First-principles data

With r2SCAN on r2SCAN+rVV10 geometries, we obtain for a surface Hf atom (bonded to 4 O and 2 F, and to N of the adsorbate; 1.0 Å below the adsorbate-free surface's top heavy atom) beside intact adsorbed HNMe2 on fluorinated monoclinic HfO2(001), with 7.6 bridging F per nm² (coverage 0.95 per nm²) (remark: one of several forms of this termination; the surface is metastable, as it has a lower form) a Bader charge of Hf (ground state) of 2.65 e and a Bader charge of Hf (with the core hole, counting its charge) of 2.80 e.